PBEsol run on In2AuSb3 (indium gold antimonide) (P-3m1) finished: a-axis length = 4.216 Å, lattice parameter c = 10.13 Å, ρ_calc = 8.434 g/cm^3, mean nearest-neighbor separation = 2.886 Å
PBE run on SiSn (P6_3mc), +0.5% biaxial strain in the (0001) plane finished: V/N = 28 Å^3/atom
HSE06@PBE run on SiGe (P3m1) finished: computed minimum direct band gap = 1.200 eV
SCAN run on Mg2CdCaSe4 (Cm) finished: computed E_g = 2.4 eV